{"formula": "LaNb3O9", "sg": "P21/m", "xc": "DFT (r2SCAN)", "hole effective mass along b [m_0]": 3.4, "hole effective mass at 9° from the c axis [m_0]": 9.0, "effective mass of holes at 9° to the bc-plane normal [m_0]": 11}
{"formula": "MgO", "sg": "Pm3̄m", "xc": "DFT (r2SCAN)", "n(O 2p) per atom summed over filled states": 5.5, "normalized first moment of the occupied O 2p projected density of states about the VBM [eV]": -2.82}
{"formula": "Nb3GaC2", "sg": "P63/mmc", "xc": "DFT (r2SCAN)", "remark": "metallic, and in good metals electrons carry most of the heat", "electronic thermal conductivity κe at 300 K estimated using the Wiedemann-Franz law [W m-1 K-1]": 11, "Pugh's ratio B/G": 1.57, "P-wave velocity VP [km s⁻¹]": 7.23, "S-wave velocity VS [km s⁻¹]": 4.24, "vm [km s⁻¹]": 4.71, "Debye temperature TD [K]": 591, "κph,min [W m-1 K-1]": 1.6}
{"formula": "C28H34Cl4Cu2N4O2", "sg": "P1", "xc": "r2SCAN+rVV10", "conduction-band density-of-states effective mass [m_0]": 14, "effective density of states in the conduction band at 300 K [cm⁻³]": 1.3e+21, "E(next same-spin CB) − E(lowest CB) [eV]": 0.20, "separation between the spin-up and spin-down conduction band minima [eV]": 0.03, "valence-band density-of-states effective mass [m_0]": 10, "effective density of states in the valence band at 300 K [cm⁻³]": 8.3e+20}
{"formula": "Rb3Cd2FeCl9", "sg": "C2/m", "xc": "r2SCAN+U+rVV10", "average electron effective mass [m_0]": 0.32}
{"formula": "Sr3CaY3Te8", "sg": "R-3m", "xc": "r2SCAN+rVV10", "DOS at EF with SOC [per eV per atom]": 0.23}
{"formula": "Ca6PN2I3", "sg": "C2/m", "xc": "r2SCAN+rVV10", "energy separation between the two highest valence bands [eV]": 0.00}
{"formula": "HgVCl₃", "sg": "P1̄", "xc": "r2SCAN+U+rVV10", "n(Hg 5d) per atom summed over filled states": 10, "mean energy of the filled mercury 5d states measured from the Fermi level [eV]": -6.12, "n(V 3d) per atom summed over filled states": 3.5, "mean energy of the filled vanadium 3d states measured from the Fermi level [eV]": -2.24, "n(Cl 3p) per atom summed over filled states": 5.5, "mean energy of the filled chlorine 3p states measured from the Fermi level [eV]": -3.66}
{"formula": "Tl3CuTe2Se6", "sg": "C2/m", "xc": "r2SCAN+rVV10", "Tl 6s PDOS at EF (states/eV/Tl atom)": 0.017, "Tl 6p PDOS at EF (states/eV/Tl atom)": 0.012, "Cu 3d PDOS at EF (states/eV/Cu atom)": 0.15, "Te 5s PDOS at EF (states/eV/Te atom)": 0.001, "Te 5p PDOS at EF (states/eV/Te atom)": 0.031, "Se 4p PDOS at EF (states/eV/Se atom)": 0.054}
{"formula": "LaAu₅Ga₂", "sg": "Immm", "xc": "DFT (r2SCAN)", "hyperbolic bandwidth [eV]": 0.00, "mean ε2 over 800–2500 nm (interband only, no Drude term)": 46}
{"formula": "Ta₂Nb₂Tc", "sg": "I4/mmm", "xc": "DFT (r2SCAN)", "average QTAIM atomic volume of Ta [Å3]": 16.4, "average QTAIM atomic volume of Nb [Å3]": 17.0, "average QTAIM atomic volume of Tc [Å3]": 18.8}
{"formula": "Pd₇InBi₂As₂", "sg": "C2/m", "xc": "DFT (r2SCAN)", "free-carrier plasma frequency [eV]": 4.12, "root-mean-square Fermi velocity [×10⁵ m/s]": 5.40, "product of resistivity and mean free path [×10⁻¹⁶ Ω m²]": 17.3, "ħω_p,min [eV]": 2.41, "max. plasma freq. [eV]": 4.78, "ρλ product along the best axis [×10⁻¹⁶ Ω m²]": 13.4}
{"formula": "Ni8Pt2Sb", "sg": "C2/m", "case": "121Sb Mössbauer spectrum", "xc": "DFT (r2SCAN)", "Sb isomer shift relative to InSb [mm/s]": 3.17, "Sb quadrupole interaction eQV_zz [mm/s]": 0.83, "EFG tensor eigenvalue Vzz for Sb [×10²¹ V/m²]": 1.89, "quadrupole asymmetry parameter for antimony": 1}
{"formula": "Ag₄Te₂Se", "sg": "C2/m", "xc": "DFT (r2SCAN)", "minimum Ag–Se interatomic distance [Å]": 2.71, "minimum Ag–Te interatomic distance [Å]": 2.84}
{"formula": "CsH3PO3F", "sg": "P21/c", "xc": "r2SCAN+rVV10", "minimum H–O interatomic distance [Å]": 1.02, "minimum H–F interatomic distance [Å]": 1.04, "minimum H–P interatomic distance [Å]": 1.41, "minimum P–O interatomic distance [Å]": 1.51, "minimum Cs–F interatomic distance [Å]": 2.98}
{"formula": "MnPd₄Sb", "sg": "C2/m", "xc": "DFT (r2SCAN)", "Mn 3d PDOS at EF (states/eV/Mn atom)": 0.25, "Pd 4d PDOS at EF (states/eV/Pd atom)": 0.31, "Sb 5s PDOS at EF (states/eV/Sb atom)": 0.098, "Sb 5p PDOS at EF (states/eV/Sb atom)": 0.52}
{"formula": "NaCrGeSe₃", "sg": "P2₁/m", "xc": "r2SCAN+rVV10", "net magnetization [T]": 0.26}
{"formula": "KLiNd₂Mo₄O₁₆", "sg": "C2/c", "xc": "DFT (r2SCAN)", "effective mass of holes at 6° to the bc-plane normal [m_0]": 2.0, "hole effective mass at 6° from the c axis [m_0]": 5.2, "hole effective mass along b [m_0]": 32}
{"formula": "Li3VO4", "sg": "Pnma", "xc": "DFT (r2SCAN)", "average QTAIM atomic volume of Li [Å3]": 3.1, "average QTAIM atomic volume of V [Å3]": 7.3, "average QTAIM atomic volume of O [Å3]": 17.3}
{"formula": "C₁₃H₁₅N₃O₂", "sg": "P1̄", "xc": "r2SCAN+rVV10", "single-crystal elastic constant C11 [GPa]": 20.3, "single-crystal elastic constant C12 [GPa]": 7.3, "single-crystal elastic constant C13 [GPa]": 10.2, "single-crystal elastic constant C22 [GPa]": 27.4, "single-crystal elastic constant C23 [GPa]": 12.9, "single-crystal elastic constant C33 [GPa]": 47.0}
{"formula": "RbCaGeBr₅", "sg": "C2/c", "xc": "r2SCAN+rVV10", "minimum Ge–Br interatomic distance [Å]": 2.56, "minimum Ca–Br interatomic distance [Å]": 2.85, "minimum Rb–Br interatomic distance [Å]": 3.40}
{"formula": "Hf₂Pd₉Te", "sg": "P4/mmm", "xc": "DFT (r2SCAN)", "average volume per atom [A^3/atom]": 16.2}
{"formula": "Sr2ZnTeO6", "sg": "C2/m", "xc": "r2SCAN shifted to the HSE06 gap", "refractive index along the b axis at 589 nm": 1.96, "principal refractive index at 589 nm (axis close to the bc-plane normal)": 1.96, "refractive index (589 nm, 7° from c)": 1.97}
{"formula": "Cs₂RbMgH₅", "sg": "Immm", "xc": "r2SCAN shifted to the HSE06 gap", "optical absorption edge at 1 μm⁻¹ (direct transitions only) [eV]": 3.53, "theoretical absorption edge offset above Eg [eV]": 0.44, "optical absorption edge at 10 μm⁻¹ (direct transitions only) [eV]": 4.45, "optical absorption coefficient for vertical transitions at a wavelength of 589 nm [per μm]": 0.00, "maximum theoretical PV efficiency for a 0.5-micrometer-thick absorber (direct absorption only) [%]": 0.9}